| formula | system | theory | remark | result |
|---|---|---|---|---|
| a Si dangling bond (backed by three C) with added F near the interface of SiO2 on the polar faces of 4H-SiC (model 2) | 0.8 Å into the 4H-SiC from interface 1, the Si face, (0001), of 4H-SiC against SiO2 | HSE06 | one site in one model | net spin polarization N↑ − N↓ in charge state 0 0.00 Bohr magnetons; d(F–Si), shortest bond of the F atom, q = 0 1.59 angstrom; net atomic charge on the F atom from IAO population analysis, charge state 0 -0.52 e |
| near-interface oxygen vacancy in a-Al2O3/a-In3GaZn2O8 | 1.4 Å into the amorphous Al2O3 from interface 2, at a site bonded to 3 Al | HSE06 | one site in one model | net spin polarization N↑ − N↓ in charge state +2 0.00 Bohr magnetons; shortest Al-Al distance across the vacancy in charge state +2 4.40 angstrom |
| oxygen vacancy with incorporated chlorine near the interface between amorphous Al2O3 and the amorphous InGaZnO4 beneath it | 5.1 Å into the amorphous Al2O3 from interface 1 | HSE06 | one site in one model | net spin polarization N↑ − N↓ in charge state +1 0.00 Bohr magnetons; d(Cl–Al), shortest bond of the Cl atom, q = +1 2.256 angstrom; net atomic charge on the Cl atom from IAO population analysis, charge state +1 -0.07 e |
| Re substituting for Se in free-standing monolayer 2H-WSe2 | - | HSE06 | the spin is unsure; such sites, shapes and spins missed their lab check | M_tot (spin only, q = -1) 2 Bohr magnetons |
| H_i close to the Si(001)–HfO2 boundary | 0.6 Å into the Si from interface 1, the upper (001) face of Si against HfO2, bonded to 1 O at charge +1, bonded to 1 Hf + 1 Si at charge -1 | HSE06 | one site in one model | net spin polarization N↑ − N↓ in charge state 0 1 Bohr magnetons; d(H–Si), shortest bond of the H atom, q = 0 1.524 angstrom; net atomic charge on the H atom from IAO population analysis, charge state 0 -0.17 e; Hirshfeld spin on the main spin-bearing atom, Si, q = 0 0.36 Bohr magnetons |
| Ag on Mo's site in free-standing monolayer 2H-MoS2 | - | HSE06 | the spin is unsure; such sites, shapes and spins missed their lab check | M_tot (spin only, q = -1) 4 Bohr magnetons |
| H_i close to the Si(111)–SiO2 boundary | 1.2 Å into the amorphous SiO2 from interface 2, bonded to 1 O at charge +1, bonded to 1 Si at charge -1 | HSE06 | one site in one model | net spin polarization N↑ − N↓ in charge state -1 0.00 Bohr magnetons; d(H–Si), shortest bond of the H atom, q = -1 1.519 angstrom; net atomic charge on the H atom from IAO population analysis, charge state -1 -0.18 e |
| near-interface oxygen vacancy in a-Al2O3/a-InGaZn4O7 | 3.7 Å into the amorphous InGaZn4O7 from interface 1, at a site bonded to 1 In + 3 Zn | HSE06 | one site in one model | net spin polarization N↑ − N↓ in charge state +1 1 Bohr magnetons; minimum Zn-In distance across the vacancy (q = +1) 3.09 angstrom; Hirshfeld spin on the main spin-bearing atom, In, q = +1 0.39 Bohr magnetons |
| interstitial H near the interface of monoclinic HfO2(001) on amorphous SiO2 | 1.5 Å into the amorphous SiO2 from interface 1, bonded to 1 O at charge +1, bonded to 1 Si at charge -1 | HSE06 | one site in one model | net spin polarization N↑ − N↓ in charge state +1 0.00 Bohr magnetons; d(H–O), shortest bond of the H atom, q = +1 0.962 angstrom; net atomic charge on the H atom from IAO population analysis, charge state +1 0.42 e |
| an O vacancy near the interface of amorphous SiO2 on amorphous InGaZnO4 (model 2) | 0.5 Å into the amorphous SiO2 from interface 2, at a site bonded to 1 Si + 2 Zn | HSE06 | one site in one model | net spin polarization N↑ − N↓ in charge state +2 0.00 Bohr magnetons; shortest Zn-Zn distance across the vacancy in charge state +2 3.52 angstrom |
| H_i close to the Si(001)–Si3N4 boundary | 1.6 Å into the Si from interface 2, bonded to 2 Si at charge +1, bonded to 1 Si at charge -1 | HSE06 | one site in one model | net spin polarization N↑ − N↓ in charge state 0 1 Bohr magnetons; d(H–Si), shortest bond of the H atom, q = 0 1.563 angstrom; net atomic charge on the H atom from IAO population analysis, charge state 0 -0.14 e; Hirshfeld spin on the main spin-bearing atom, Si, q = 0 0.33 Bohr magnetons |
| an O vacancy with added F near the interface of amorphous HfO2 on monolayer MoS2 | 1.1 Å into the amorphous HfO2 from interface 1 | HSE06+D3(BJ) | one site in one model | net spin polarization N↑ − N↓ in charge state +1 0.00 Bohr magnetons; d(F–Hf), shortest bond of the F atom, q = +1 2.069 angstrom; net atomic charge on the F atom from IAO population analysis, charge state +1 -0.50 e |
| O vacancy decorated with NH near the interface of amorphous HfO2 on amorphous In2O3 | 6.5 Å into the amorphous In2O3 from interface 1 | HSE06 | one site in one model; the passivant doesn't stay bonded at the defect | net spin polarization N↑ − N↓ in charge state +1 1 Bohr magnetons; Hirshfeld spin on the main spin-bearing atom, N, q = +1 0.83 Bohr magnetons |
| an O vacancy near the interface of Al2O3 on 4H-SiC(0001) | 2.2 Å into the amorphous Al2O3 from interface 2, the C face, (000-1), of 4H-SiC against Al2O3, at a site bonded to 3 Al | HSE06 | one site in one model | net spin polarization N↑ − N↓ in charge state +1 1 Bohr magnetons; shortest Al-Al distance across the vacancy in charge state +1 2.95 angstrom; Hirshfeld spin on the main spin-bearing atom, Al, q = +1 0.31 Bohr magnetons |
| SiO2 on Si0.75Ge0.25(110) with the in-plane lattice parameter of the Si0.75Ge0.25 fixed to that of Si | Si dangling bond (backed by three Si, a centre of the Pb family) with added F near the interface, 1.0 Å into the Si0.75Ge0.25 from interface 1 | HSE06 | one site in one model | net spin polarization N↑ − N↓ in charge state 0 0.00 Bohr magnetons; d(F–Si), shortest bond of the F atom, q = 0 1.617 angstrom; net atomic charge on the F atom from IAO population analysis, charge state 0 -0.54 e |
| an O vacancy with 2 La in place of Hf and Zr beside it near the interface of orthorhombic Hf0.5Zr0.5O2(100) on amorphous SiO2 | 0.3 Å into the orthorhombic Hf0.5Zr0.5O2 from interface 1 | HSE06 | one site in one model | net spin polarization N↑ − N↓ in charge state -1 1 Bohr magnetons; Hirshfeld spin on the main spin-bearing atom, Si, q = -1 0.56 Bohr magnetons |
| oxygen vacancy (V_O) in the vicinity of the Al2O3/Al0.25Ga0.75N(0001) interface | 1.1 Å into the amorphous Al2O3 from interface 2, the N face, (000-1), of Al0.25Ga0.75N against Al2O3, at a site bonded to 3 Al | HSE06 | one site in one model; the defect moves or rebonds away from this site | net spin polarization N↑ − N↓ in charge state 0 0.00 Bohr magnetons; shortest Al-Al distance across the vacancy in charge state 0 2.99 angstrom |
| an extra Mg atom in hydrogenated amorphous silicon carbide (SiC:H) with 42% H | charge +2, mean over cells' lowest sites | r²SCAN | the glass is a bond-switching model | total spin magnetic moment 0 Bohr magnetons |
| Re_Mo with adjacent adsorbed H in monolayer 2H-MoSe2 without substrate | - | HSE06 | the same atoms are lower as another defect; such sites, shapes and spins missed their lab check | M_tot (spin only, q = 0) 0.0 Bohr magnetons; nearest-neighbor distance of the Re atom (to Se) in the 0 charge state 2.45 angstrom; Bader charge of the Re atom in charge state 0 0.60 e; nearest-neighbor distance of the H atom (to Se) in the 0 charge state 1.53 angstrom; z(H) − z(outer atomic plane), charge state q = 0 1.18 angstrom; Bader charge of the H atom in charge state 0 -0.14 e |
| substitutional O on the B site (O_B) in freestanding monolayer h-BN | - | HSE06 | the same atoms are lower as another defect; such sites, shapes and spins missed their lab check | M_tot (spin only, q = -1) 0.0 Bohr magnetons; nearest-neighbor distance of the O atom (to N) in the -1 charge state 1.43 angstrom; Bader charge of the O atom in charge state -1 -0.37 e |
| Ga vacancy near the interface of Al2O3 on GaN(0001) | 6.1 Å into the GaN from interface 1, the Ga face, (0001), of GaN against Al2O3, at a site bonded to 4 N | HSE06 | one site in one model | net spin polarization N↑ − N↓ in charge state -2 1 Bohr magnetons; shortest N-N distance across the vacancy in charge state -2 3.46 angstrom; Hirshfeld spin on the main spin-bearing atom, N, q = -2 0.74 Bohr magnetons |
| an O vacancy near the interface of amorphous HfO2 on amorphous In3GaZn2O8 | 2.0 Å into the amorphous HfO2 from interface 1, at a site bonded to 2 Hf + 1 Zn | HSE06 | one site in one model | net spin polarization N↑ − N↓ in charge state +2 0.00 Bohr magnetons; minimum Zn-Hf distance across the vacancy (q = +2) 3.44 angstrom |